ReCl2Br2 (space group No. 71) | r2SCAN+D3(BJ) | lattice constant a: 6.687 Å | lattice constant b: 7.992 Å | lattice constant c: 9.319 Å
MnFe2Ni (space group No. 166) | DFT (PBEsol) (remark: doubtful) | bulk modulus: 221 GPa
ZrTiNb2N4 (space group P3m1), (11-20) surface, 7.5 Å film | r2SCAN meta-GGA | surface energy: 2.63 J/m2
La2Pd6SnGe (space group C2/m) | PET-MAD-S 1.6 (machine-learned potential) | shear modulus (Hill average): 26.99 GPa | Young's modulus (Hill average): 73.32 GPa | highest zone-centre vibration of the computed cell: 285.1 cm⁻¹ | energy of mixing from LaPd3Ge and LaPd3Sn in the Imma structure: 0.144 meV/atom | Poisson's ratio (Hill average): 0.358 | longitudinal speed of sound in a polycrystal: 3.722 km/s
Al8PAs5Sb2 (space group No. 8), neutral v_{Al} center (site 4 of 8), 32-atom cell, from the pure elements | AM05 (remark: doubtful: it includes the strain energy of another functional's geometry) | formation energy: 2.85 eV
Sc3In2Al (space group No. 123), neutral Sc_{In} center, 24-atom cell | LAK | density of states within about 0.4 eV of the Fermi level: 0.752 states/eV per atom
SrIn5(10-10) slab (space group No. 191), 17.9 Å film | r2SCAN meta-GGA | work function: 4.05 eV
Sr2Pt3InGe4 (space group No. 115), neutral Pt_{Ge} center (site 2 of 3), 30-atom cell | DFT (PBEsol) | density of states within about 0.4 eV of the Fermi level: 0.424 states/eV per atom
CaAl2O4 (space group P21/m), Mo substituting for Ca, 1 in 4 | DFT (PBEsol) | calculated gap between filled and empty levels: 1.360 eV
NiTeS2 (space group R-3m), (11-20) surface, 3.4 Å film | HSE06 hybrid DFT | calculated band gap: 0.00 eV
Ge2Si3C5 (space group P1), Bi substituting for Ge (next to 1 C), 1 in 8 | GFN1-xTB (tight binding) | density of states within about 0.4 eV of the Fermi level: 0.154 states/eV per atom
Mg3N2 (space group R-3c), (11-20) surface, 10.8 Å film | BEEF-vdW | electron affinity: 2.71 eV